Computed values

We ran r²SCAN+rVV10 on orthorhombic In4Se5 (#63) and found that its density ρ is 5.39 g/cm3, its formation energy with respect to competing phases is 54 meV/atom and its E_coh per atom is 3.29 eV atom⁻¹.
When monoclinic PdAlF5 (001) (#15) is calculated with r2SCAN meta-GGA, the surface energy σ is 0.69 J/m².
When monoclinic Ga16AlSn7O39F (#6) is calculated with r²SCANh, the formation energy from the elements is -2.01 eV atom⁻¹.
When triclinic SrSnNb4O12 (#2) is calculated with HSE06 hybrid DFT, the calculated band gap is 2.91 eV.